DFT results

formula & symmetry & case & theory & result \\
\hline
SrZnSi & P-6m2 & same cell size and shape as LaZnSi & MACE-MPA-0 (machine-learned potential) & second-order elastic constant C$_{44}$ 33.16 GPa; Hill-averaged Poisson ratio 0.248; speed of sound (longitudinal, polycrystalline) 5.011 km s⁻¹; isotropic aggregate V$_S$ 2.901 km s⁻¹; Debye temperature from elastic wave velocities 339.3 K \\
LaMnSbO$_6$ & P312 & - & PBEsol & second-order elastic constant C$_{44}$ 59.26 GPa; maximum local spin moment 2.693 μ_B; magnetocrystalline anisotropy energy (MAE, easy axis positive) 0.001 meV atom⁻¹; K$_{MCA}$ (> 0 for an easy axis) 0.012 MJ/m³; local orbital moment on the most magnetic species -0.022 μ_B; Hill-averaged Poisson ratio 0.330 \\
TlGaF$_6$ & R-3 & same cell size and shape as InGaF$_6$ & SevenNet-l3i5 (machine-learned potential) & second-order elastic constant C$_{44}$ 42.70 GPa; Hill-averaged Poisson ratio 0.193; speed of sound (longitudinal, polycrystalline) 3.368 km s⁻¹; isotropic aggregate V$_S$ 2.077 km s⁻¹; Debye temperature from elastic wave velocities 281.9 K \\
Y2TiLi6 & P6/mmm & - & MACE-MPA-0 (machine-learned potential) & second-order elastic constant C$_{44}$ 18.94 GPa; Hill-averaged Poisson ratio 0.304; speed of sound (longitudinal, polycrystalline) 4.555 km s⁻¹; isotropic aggregate V$_S$ 2.415 km s⁻¹; Debye temperature from elastic wave velocities 289.1 K \\
SnTe$_3$ & P4/mmm & - & MACE-MPA-0 (machine-learned potential) & second-order elastic constant C$_{44}$ 6.23 GPa; Hill-averaged Poisson ratio 0.328 \\
V$_2$MoO$_6$ & P-31m & - & MACE-MPA-0 (machine-learned potential) & second-order elastic constant C$_{44}$ 77.84 GPa; Hill-averaged Poisson ratio 0.358; speed of sound (longitudinal, polycrystalline) 6.992 km s⁻¹; isotropic aggregate V$_S$ 3.292 km s⁻¹; Debye temperature from elastic wave velocities 497.0 K \\
Hf6SiAs2 & P3 & - & MACE-MPA-0 (machine-learned potential) & second-order elastic constant C$_{44}$ 100.4 GPa; Hill-averaged Poisson ratio 0.297; speed of sound (longitudinal, polycrystalline) 4.523 km s⁻¹; isotropic aggregate V$_S$ 2.432 km s⁻¹; Debye temperature from elastic wave velocities 303.8 K \\
RhPt$_6$Ag$_3$ & P3m1 & - & MACE-MPA-0 (machine-learned potential) & second-order elastic constant C$_{44}$ 23.45 GPa; Hill-averaged Poisson ratio 0.382; speed of sound (longitudinal, polycrystalline) 3.785 km s⁻¹; isotropic aggregate V$_S$ 1.652 km s⁻¹; Debye temperature from elastic wave velocities 219.8 K \\